Simulation summary

| formula | case | functional | remark | result |
|---|---|---|---|---|
| inward diffusion of O at the Si-terminated tetragonal WSi2(112) surface | the most weakly bound atom of an adsorbed layer of 9.7 O atoms/nm² (8 per cell), with the others left on the surface, from its most stable site on the surface to that up to 2.15 Å deep | rev-vdW-DF2 + harmonic transition-state theory | not checked against measurements; the layer reconstructs the surface, and other reconstructions may be lower | common logarithm of the first-order rate constant (s⁻¹) at 200 °C -5.1; common logarithm of the first-order rate constant (s⁻¹) at 300 °C -2.0; common logarithm of the first-order rate constant (s⁻¹) at 400 °C 0.3 |
| inward diffusion of B at the Al-terminated Al3Ta(110) surface | 1.4 B atoms/nm², from its most stable site up to 2.15 Å deep to that 2.15 to 5 Å deep | BEEF-vdW + harmonic transition-state theory on rescaled rev-vdW-DF2 geometries and vibrations | not checked against measurements | common logarithm of the first-order rate constant (s⁻¹) at 200 °C -14.9; common logarithm of the first-order rate constant (s⁻¹) at 300 °C -10.0; common logarithm of the first-order rate constant (s⁻¹) at 400 °C -6.6 |
| a-Si:H supercell of composition H12Si108 (hydrogen atomic fraction 10%) | reaction Si-Si + NH3 → Si-NH2 + H-Si of one molecule with one Si-Si bond, selected typical bond: 2.33 Å, target Si coordination: 4 Si, leaving Si coordination: 4 Si, angles to the bond at the leaving atom: 98°, 99°, 102° | transition-state theory on r2SCAN+rVV10 | not checked against measurements; a learned potential made the glass; other bonds change too; may be several orders of magnitude too high; no tunnelling or back reaction | log₁₀ k (k in s⁻¹, from the reactant complex, 25 °C) -68.3 |
| outward diffusion of O at the Al/Ir-terminated IrAl(110) surface | the most weakly bound atom of an adsorbed layer of 9.8 O atoms/nm² (5 per cell), with the others left on the surface, from its most stable site up to 2.15 Å deep to that on the surface | rev-vdW-DF2 + harmonic transition-state theory | not checked against measurements; the saddle leads to a state with another adatom moved | common logarithm of the first-order rate constant (s⁻¹) at 200 °C 9.4; common logarithm of the first-order rate constant (s⁻¹) at 300 °C 10.0; common logarithm of the first-order rate constant (s⁻¹) at 400 °C 10.4 |
| H migration toward the Ni/Si-terminated (111) face of NiSi from just beneath it | axes b < a < c, 1.3 H atoms/nm², from its most stable site 2.15 to 4.3 Å deep to that up to 2.15 Å deep, no tunneling | r2SCAN+rVV10 + harmonic transition-state theory on rescaled rev-vdW-DF2 geometries and vibrations | not checked against measurements | common logarithm of the first-order rate constant (s⁻¹) at 200 °C 10.6; common logarithm of the first-order rate constant (s⁻¹) at 300 °C 11.0; common logarithm of the first-order rate constant (s⁻¹) at 400 °C 11.3 |
| O migration toward the Al/Sc-terminated (111) face of Al3Sc from just beneath it | 10.3 oxygen adatoms per square nanometer (9 per cell), all left on the surface but the most weakly bound, which reaches its best buried site no deeper than 2.15 Å from its best site 2.15 to 4.3 Å down | r2SCAN+rVV10 + harmonic transition-state theory on rescaled rev-vdW-DF2 geometries and vibrations | not checked against measurements; the layer reconstructs the surface, and other reconstructions may be lower; a lower minimum on the inner side makes the barrier from there higher | common logarithm of the first-order rate constant (s⁻¹) at 200 °C 8.9; common logarithm of the first-order rate constant (s⁻¹) at 300 °C 9.6; common logarithm of the first-order rate constant (s⁻¹) at 400 °C 10.2 |
| amorphous silicon oxycarbide with 9% C and no H (modelled as Si42C10O64) | reaction Si-O + HCl → Si-Cl + H-O of one molecule with one Si-O bond, at one 1.7 Å bond picked for a low transition state, with the attacked Si bonded to 3 O and 1 C, and the leaving O to 2 Si at an angle of 125° to the bond | transition-state theory on r2SCAN+rVV10 | not checked against measurements; the glass is a bond-switching model; may be several orders of magnitude too high; no tunnelling or back reaction | log₁₀ k (k in s⁻¹, from the reactant complex, 25 °C) -1.7; log10 of the number of reactions per bond per second at 25 °C when equilibrated with the gas at 1 bar -1.8 |
| hydrogen in-diffusion at the stepped Ir(211) surface | the most weakly bound atom of an adsorbed layer of 9.6 H atoms/nm² (7 per cell), with the others left on the surface, from its most stable site on the surface to that up to 2.15 Å deep, no tunneling | r2SCAN+rVV10 + harmonic transition-state theory on rescaled rev-vdW-DF2 geometries and vibrations | not checked against measurements | common logarithm of the first-order rate constant (s⁻¹) at 200 °C -2.9; common logarithm of the first-order rate constant (s⁻¹) at 300 °C -0.1; common logarithm of the first-order rate constant (s⁻¹) at 400 °C 1.8 |
| amorphous silicon oxyfluoride (SiOF) whose F atomic fraction is 7% (represented by Si36F8O68) | reaction Si-O + HF → Si-F + H-O of one molecule with one Si-O bond, single typical site: bond length 1.62 Å, Si under attack with 4 O neighbors, departing O with 2 Si neighbors and a bond angle of 142° | transition-state theory on r2SCAN+rVV10 | not checked against measurements; the glass is a bond-switching model; may be several orders of magnitude too high; no tunnelling or back reaction | log₁₀ k (k in s⁻¹, from the reactant complex, 25 °C) -11.3; log10 of the number of reactions per bond per second at 25 °C when equilibrated with the gas at 1 bar -11.3 |
| organosilicate glass (SiCOH) with CH3/Si = 1 (Si22C22O33H66 model) | reaction Si-O + HBr → Si-Br + H-O of one molecule with one Si-O bond, at one 1.64 Å bond picked for a low transition state, with the attacked Si bonded to O at 1.62, O at 1.64, O at 1.65 and C at 1.84 Å, and the leaving O to 2 Si at an angle of 127° to the bond | transition-state theory on r2SCAN+rVV10 | not checked against measurements; the glass is a bond-switching model; may be several orders of magnitude too high; rough, as the saddle's unstable mode wasn't resolved; no tunnelling or back reaction | log₁₀ k (k in s⁻¹, from the reactant complex, 25 °C) -10.7; log10 of the number of reactions per bond per second at 25 °C when equilibrated with the gas at 1 bar -10.8 |
| H diffusion into the Al-terminated RuAl(100) surface | H areal density 1.4 × 10¹⁴ cm⁻², depth 0–2.15 Å → 2.15–4.3 Å, lowest-energy subsurface site in each range, w/o tunneling | rev-vdW-DF2 + harmonic transition-state theory | not checked against measurements; has an imaginary mode, so a lower structure may lie near | common logarithm of the first-order rate constant (s⁻¹) at 200 °C 8.8; common logarithm of the first-order rate constant (s⁻¹) at 300 °C 9.2; common logarithm of the first-order rate constant (s⁻¹) at 400 °C 9.4 |
| F migration toward the Si-terminated (10-12) face of TaSi2 from below | initial state: most stable subsurface site down to 2.15 Å, final state: most stable surface site, 1.0 F atoms nm⁻² | r2SCAN+rVV10 + harmonic transition-state theory on rescaled rev-vdW-DF2 geometries and vibrations | not checked against measurements; a host atom moved far off its site | common logarithm of the first-order rate constant (s⁻¹) at 200 °C 10.7; common logarithm of the first-order rate constant (s⁻¹) at 300 °C 11.0; common logarithm of the first-order rate constant (s⁻¹) at 400 °C 11.3 |
| N diffusion toward the bulk at the W(110) surface | N at 1.8 at./nm², from its strongest binding site on the surface to its strongest within 2.15 Å below it | r2SCAN+rVV10 + harmonic transition-state theory on rescaled rev-vdW-DF2 geometries and vibrations | - | common logarithm of the first-order rate constant (s⁻¹) at 200 °C -18.2; common logarithm of the first-order rate constant (s⁻¹) at 300 °C -12.8; common logarithm of the first-order rate constant (s⁻¹) at 400 °C -9.0 |
| Si46N32C26H28 model of a-SiCN:H at 21 at% H | reaction Si-N + H2O → Si-OH + H-N of one molecule with one Si-N bond, one bond chosen as representative, 1.79 Å long, coordination 4 N at the attacked Si and 3 Si at the leaving N, angles to the bond at that N 115° and 124° | transition-state theory on r2SCAN+rVV10 | not checked against measurements; the glass is a bond-switching model; other bonds change too; this glass's gap and easiest reactions may be those of defects; may be several orders of magnitude too high; includes the molecule's move from another atom, where it may react more easily; no tunnelling or back reaction | log₁₀ k (k in s⁻¹, from the reactant complex, 25 °C) -10.2 |
| outward migration of nitrogen at Ru(0001) | 3 N adatoms per cell (5.2 nm⁻²), the most weakly bound one resurfacing from its preferred site at most 2.15 Å deep to its preferred surface site while the rest remain adsorbed | rev-vdW-DF2 + harmonic transition-state theory | not checked against measurements | common logarithm of the first-order rate constant (s⁻¹) at 200 °C 3.6; common logarithm of the first-order rate constant (s⁻¹) at 300 °C 5.3; common logarithm of the first-order rate constant (s⁻¹) at 400 °C 6.5 |
| gas-phase reaction AlH(CH3)F → Al(CH3) + HF | - | transition-state theory on CCSD(T)//PBE0-D3(BJ) with Lindemann falloff | the same calculation in ωB97M-V missed its lab check on main-group rates | base-10 logarithm of the reaction rate constant in s⁻¹ at 300 °C in N2 at 100 Pa -17.4 |
| organosilicate glass (SiCOH) with CH3/Si = 1/3 (Si30C10O55H30 model) | reaction Si-O + H2 → Si-H + H-O of one molecule with one Si-O bond, single typical site: bond length 1.6 Å, Si under attack with 4 O neighbors, departing O with 2 Si neighbors and a bond angle of 164° | transition-state theory on r2SCAN+rVV10 | not checked against measurements; the glass is a bond-switching model; may be several orders of magnitude too high; no tunnelling or back reaction | log₁₀ k (k in s⁻¹, from the reactant complex, 25 °C) -35.5; log10 of the number of reactions per bond per second at 25 °C when equilibrated with the gas at 1 bar -40.1 |
| a-GeSe2 | reaction Se-Se + HF → Se-F + H-Se of one molecule with one Se-Se bond, at one 2.31 Å bond picked as typical, with the attacked Se bonded to 1 Se and 1 Ge, and the leaving Se to 1 Se and 1 Ge at an angle of 100° to the bond | transition-state theory on r2SCAN+rVV10 | not checked against measurements; a learned potential made the glass; may be several orders of magnitude too high; the attacked bond doesn't fully break; no tunnelling or back reaction | log₁₀ k (k in s⁻¹, from the reactant complex, 25 °C) -23.8; log10 of the number of reactions per bond per second at 25 °C when equilibrated with the gas at 1 bar -23.9 |
| hydrogenated amorphous silicon carbonitride (SiCN:H) with 39% H (modelled as Si36N22C28H54) | reaction Si-H + H2 → Si-H + H2 of one molecule with one Si-H bond, at one 1.49 Å bond picked for a low transition state, with the attacked Si bonded to 1 H, 2 N and 1 C, and the leaving H to 1 Si | transition-state theory on r2SCAN+rVV10 | not checked against measurements; the glass is a bond-switching model; other bonds change too; may be several orders of magnitude too high; rough, as the saddle's unstable mode wasn't resolved; no tunnelling or back reaction | log₁₀ k (k in s⁻¹, from the reactant complex, 25 °C) -31.0; log10 of the number of reactions per bond per second at 25 °C when equilibrated with the gas at 1 bar -32.8 |
| amorphous SiBCN with 8 at.% H (Si28B24N54C8H10 model) | reaction B-C + H2 → B-H + H-C of one molecule with one B-C bond, one site selected for low TS energy, d(B–C) = 1.72 Å, attacked B with 1 N and 2 C neighbors, leaving C with 4 B, ∠B–C–B = 87°, 109°, 119° from the attacked bond | transition-state theory on r2SCAN+rVV10 | not checked against measurements; the glass is a bond-switching model; other bonds change too; this glass's gap and easiest reactions may be those of defects; no tunnelling or back reaction | log₁₀ k (k in s⁻¹, from the reactant complex, 400 °C) 4.5; log10 of the number of reactions per bond per second at 400 °C when equilibrated with the gas at 1 bar 2.2; log₁₀ k (k in s⁻¹, from the reactant complex, 900 °C) 6.4; log10 of the number of reactions per bond per second at 900 °C when equilibrated with the gas at 1 bar 4.0 |
| gas-phase reaction Al(N(CH3)2)2(CH3O) → AlH(N(CH3)2)2 + HCHO | - | transition-state theory on CCSD(T)//PBE0-D3(BJ) with Lindemann falloff | the same calculation in ωB97M-V missed its lab check on main-group rates | base-10 logarithm of the reaction rate constant in s⁻¹ at 300 °C in N2 at 100 Pa -6.6 |
| gas-phase reaction Al(N(CH3)2)2(Me-amd) → Al(CH3NC(CH2)NCH3)(N(CH3)2) + HN(CH3)2 | Me-amd: N,N'-dimethylacetamidinate | transition-state theory on r2SCAN-D4//PBE0-D3(BJ) with Lindemann falloff | the same calculation in ωB97M-V missed its lab check on main-group rates; the saddle lies below the separated products | base-10 logarithm of the reaction rate constant in s⁻¹ at 300 °C in N2 at 100 Pa -3.3 |
| outward migration of hydrogen at Mo(110) | the most weakly bound atom of an adsorbed layer of 14.3 H atoms/nm² (8 per cell), with the others left on the surface, from its most stable site up to 2.15 Å deep to that on the surface, no tunneling | BEEF-vdW + harmonic transition-state theory on rescaled rev-vdW-DF2 geometries and vibrations | not checked against measurements; rough, as the saddle is mainly a motion of other atoms; the saddle leads to a state with another adatom moved | common logarithm of the first-order rate constant (s⁻¹) at 200 °C 12.7; common logarithm of the first-order rate constant (s⁻¹) at 300 °C 12.8; common logarithm of the first-order rate constant (s⁻¹) at 400 °C 12.9 |
| outward migration of carbon at Rh(111) | C areal density 1.8 nm⁻², from the energetically preferred site 2.15–4.3 Å below the surface to that in the top 2.15 Å | BEEF-vdW + harmonic transition-state theory on rescaled rev-vdW-DF2 geometries and vibrations | - | common logarithm of the first-order rate constant (s⁻¹) at 200 °C -8.1; common logarithm of the first-order rate constant (s⁻¹) at 300 °C -4.4; common logarithm of the first-order rate constant (s⁻¹) at 400 °C -1.8 |